{"compound": "SrZrTeO6", "space_group": "P312, No. 149", "method": "r2SCAN0", "mean atomic volume [Å3/atom]": 15}
{"compound": "LaAlTeSe", "space_group": "Pm, No. 6", "method": "DFT-PBEsol", "remark": "doubtful: the gap is so narrow that the bands may be inverted", "electron band mass [m_0]": 0.38}